Computed values

formula  case  method  remark  harmonic wavenumber [cm-1]
H-terminated Si(110)  gain peak (mostly the Si-H stretch of SiH bonded to Ge and two Si) in the infrared difference spectrum (after less before, reacting groups only, field normal to the surface, 20 cm-1 line width) of the step H* + H* → H2(g) (at two bonded surface atoms (Ge-H and Ge-H)), cell area 1.3 nm²  r²SCAN+rVV10  the product may have lower forms  2128